DFT results

Calculations on CCrNNb (11-20) (space group R3m) (7.6 Å thick film) with r²SCAN (remark: doubtful) yield a surface formation energy of 2.87 J/m².
With PET-OMAD-S (machine-learned potential), we obtain for Hf2MoSi2Ta (100) (space group Pmn2_1) (5.3 Å thick film) a surface formation energy of 2.76 J/m².
With PBEsol, we obtain for AcKSeTe (11-20) (space group R3m) (9.3 Å thick film) a surface formation energy of 0.56 J/m².
Calculations on GaHPRb (11-20) (space group P3m1) (7.9 Å thick film) with MS1 (remark: doubtful: it includes the strain energy of another functional's geometry) yield a surface formation energy of 0.36 J/m².
With HSE03, we obtain for the (11-20) surface of ScZrSnC (space group P-6m2) (8.3 Å film) (remark: doubtful: it includes the strain energy of another functional's geometry) a surface formation energy of 1.89 J/m².
With BEEF-vdW, we obtain for full-Heusler GeMn2Ti (110) (8.2 Å thick film) (remark: doubtful: it includes the strain energy of another functional's geometry) a surface formation energy of 1.96 J/m².
With r²SCAN, we obtain for La4Mg5Y (101) (space group P4/mmm) (11.4 Å thick film) a surface formation energy of 0.93 J/m².
With HSE06, we obtain for Mn3SiTa2 (10-10) (space group P6_3/mmc) (4.2 Å thick film) (remark: doubtful: it includes the strain energy of another functional's geometry) a surface formation energy of 2.58 J/m².
With MACE-MPA-0 (machine-learned potential), we obtain for GaNi2P (001) (space group P2_1/c) (7.8 Å thick film) a surface formation energy of 1.60 J/m².
With r²SCAN, we obtain for the (11-20) surface of GaAl2N2P (space group P3m1) (8.3 Å film) a surface formation energy of 0.76 J/m².
Calculations on the (11-20) surface of GaB2P2Sb (space group P3m1) (9.0 Å film) with HSEsol (remark: doubtful: it includes the strain energy of another functional's geometry) yield a surface formation energy of 0.94 J/m².
With vdW-DF3-opt2, we obtain for LaPbPd (10-10) (space group P-62m) (6.7 Å thick film) (remark: doubtful: it includes the strain energy of another functional's geometry) a surface formation energy of 1.17 J/m².
With HSE06, we obtain for CdGeK2O4 (100) (space group I-4) (14.7 Å thick film) a surface formation energy of 0.51 J/m².
Calculations on Cl4K2Ni (100) (space group I4/mmm) (11.8 Å thick film) with PBEsol (remark: doubtful: the cells may be in different spin or electronic states, so their differences needn't come from the stated change) yield a surface formation energy of 0.19 J/m².
Calculations on AgCu (100) (space group P4/nmm) (4.3 Å thick film) with r²SCAN yield a surface formation energy of 1.34 J/m².
With PBEsol, we obtain for CoRh2Ru (110) (space group P4/mmm) (3.7 Å thick film) a surface formation energy of 2.88 J/m².
Calculations on F6RaSn (11-20) (space group R-3) (7.6 Å thick film) with PET-MAD-S 1.6+D3(BJ) (machine-learned potential) yield a surface formation energy of 0.44 J/m².
Calculations on FeNi3P2 (001) (space group C2/c) (10.3 Å thick film) with SevenNet-0 (machine-learned potential) yield a surface formation energy of 1.13 J/m².
Calculations on AsCaPPd2 (100) (space group I4mm) (8.4 Å thick film) with HSE06 (remark: doubtful: it includes the strain energy of another functional's geometry) yield a surface formation energy of 0.91 J/m².
With r²SCAN, we obtain for AcHO (110) (space group F-43m) (4.1 Å thick film) a surface formation energy of 0.70 J/m².
Calculations on Al5Sc6Zn (010) (space group Cmmm) (21.2 Å thick film) with HSE06 (remark: doubtful: it includes the strain energy of another functional's geometry) yield a surface formation energy of 1.38 J/m².
With PET-OMat-S (machine-learned potential), we obtain for ordered Mg0.5Cd0.5S (100) (space group Pna2_1) (3.5 Å thick film) a surface formation energy of 0.32 J/m².
Calculations on InNbTa (100) (space group I4mm) (5.2 Å thick film) with HSE06 (remark: doubtful: it includes the strain energy of another functional's geometry) yield a surface formation energy of 2.28 J/m².
Calculations on the (10-11) surface of geikielite (MgTiO3) (space group R-3) (16.7 Å film) with rigid-ion Morse (force field) yield a surface formation energy of 1.77 J/m².